Computed values

With ωB97X-D3(BJ), we obtain for the gas-phase oxidative addition Pt(CH3)2(cod) + CH3CH2I → Pt(C2H5)(CH3)2(cod)I (cod: 1,5-cyclooctadiene) a Hirshfeld charge on the Pt in the first reactant of 0.36 e, a C-I distance (reacting bond in the second reactant) of 2.13 Å, a C-I Mayer bond order (reacting bond in the second reactant) of 1.03 and a Hirshfeld charge on the C at the reaction site in the second reactant of -0.08 e.